am-Al2O3 with a surface F concentration of 7.2 at./nm², F atom (bonded to B) of intact adsorbed BF3, surface concentration Γ = 0.90 nm⁻² | r2SCAN ΔSCF on r2SCAN+rVV10 geometries (remark: its lab check passed, but had no case like this; one small patch, and a learned potential made the glass; the surface is metastable, as it has a lower form; a bond of the surface opens) | F 1s XPS peak position on a binding-energy scale zeroed at the adsorbate-free surface's vacuum level and calibrated with one measured line 692.71 eV
NH2- and NH-covered beta-phase Si3N4(0001) (6.0 and 6.0 per nm², respectively), F atom (bonded to Ti; accepting an H bond from N; one of 2 alike) of intact adsorbed TiF4, surface concentration Γ = 0.67 nm⁻² | r2SCAN ΔSCF on r2SCAN+rVV10 geometries (remark: its lab check passed, but had no case like this) | F 1s XPS peak position on a binding-energy scale zeroed at the adsorbate-free surface's vacuum level and calibrated with one measured line 689.23 eV
p(2×2) asymmetric-dimer reconstruction of clean Si(100), F atom (in F3S; bonded to S; F-S 1.75 Å; one of 2 alike) of reacted SF6 (split into F3S (on Si) and 3 × F (on Si)), surface concentration Γ = 0.85 nm⁻² | r2SCAN ΔSCF on r2SCAN+rVV10 geometries (remark: its lab check passed, but had no case like this; other products may be lower) | F 1s XPS peak position on a binding-energy scale zeroed at the adsorbate-free surface's vacuum level and calibrated with one measured line 689.31 eV
a-SiO2 (4.1 OH/nm²), F atom (in a molecule with no bond to the surface; bonded to C; F-C 1.31 Å; one of 4 alike) of intact adsorbed hexafluorobutadiene, surface concentration Γ = 0.69 nm⁻² | PBEsol ΔSCF on r2SCAN+rVV10 geometries (remark: its lab check passed, but had no case like this; one small patch, and a learned potential made the glass; the surface is metastable, as it has a lower form) | F 1s XPS peak position on a binding-energy scale zeroed at the adsorbate-free surface's vacuum level and calibrated with one measured line 693.89 eV
hydroxylated m-HfO2(-111) with terminal and bridging OH coverages of 2.3 and 2.3 nm⁻², F atom (bonded to Hf of the surface; accepting an H bond from O) of reacted XeF2 (split into Xe (on Hf) and 2 × F (on Hf)), surface concentration Γ = 0.76 nm⁻² | r2SCAN ΔSCF on r2SCAN+rVV10 geometries (remark: its lab check passed, but had no case like this; other products may be lower) | F 1s XPS peak position on a binding-energy scale zeroed at the adsorbate-free surface's vacuum level and calibrated with one measured line 689.72 eV
RuAl(110) (clean surface), F atom (bonded to Al of the surface) of reacted CF2 (split into CF (on Ru) and F (on Al)), surface concentration Γ = 1.00 nm⁻² | r2SCAN ΔSCF on r2SCAN+rVV10 geometries (remark: its lab check passed, but had no case like this; other products may be lower) | Fermi-referenced F 1s XPS binding energy calibrated to a single measured peak 684.19 eV
pristine Mo(110), F atom (bonded to Hf) of intact adsorbed HfF4, surface concentration Γ = 0.89 nm⁻² | PBEsol ΔSCF on r2SCAN+rVV10 geometries (remark: its lab check passed, but had no case like this) | Fermi-referenced F 1s XPS binding energy calibrated to a single measured peak 684.64 eV
bare Ru(0001), F atom (in F3W; bonded to W) of the adsorbed product of the step WF4* → WF3* + F* (earlier: WF6 dissociates at its bond to F, then the fragment gives F to the face), coverage 0.99 per nm² | PBEsol ΔSCF on r2SCAN+rVV10 geometries (remark: its lab check passed, but had no case like this; the product may have lower forms) | Fermi-referenced F 1s XPS binding energy calibrated to a single measured peak 683.65 eV